First-principles data

Task: estimate the PBEsol at r²SCAN's lattice result for Ge on Y's site next to Si on Y's site in cubic Y2O3 (Ia-3) (charge 0, C1 symmetry).
Answer: mean distance from Si to 4 O neighbours (for the defect's Si) 1.692 Å

Q: What does PBEsol at r²SCAN's lattice give for the (Si_Ga–Zn_Ga) defect complex in beta-gallium sesquioxide (C2/m) (charge +1, at a 4-fold site of Ga, C1 symmetry)?
A: The mean distance from Si to 4 O neighbours (for the defect's Si) is 1.660 Å.

Task: estimate the PBEsol at r²SCAN's lattice result for the (Al_Hf–Si_Hf) defect complex in HfZrO4 (hafnium zirconate) (Pc) (polar orthorhombic phase, Hf and Zr in alternate (001) planes, charge -1, C1 symmetry).
Answer: mean distance from Si to 4 O neighbours (for the defect's Si) 1.670 Å

Task: estimate the r²SCAN result for the (Si_Hf–Ta_Hf) defect complex in polar orthorhombic hafnium(IV) oxide (Pca21) (charge +1, C1 symmetry) (remark: the structure may be metastable in r2SCAN).
Answer: mean distance from Si to 4 O neighbours (for the defect's Si) 1.677 Å and net spin moment 0 μB

Task: estimate the RPBE at r²SCAN's lattice result for Ag on Zn's site next to Si on Zn's site in wurtzite ZnO (P63mc) (charge +2, C1 symmetry).
Answer: mean distance from Si to 4 O neighbours (for the defect's Si) 1.664 Å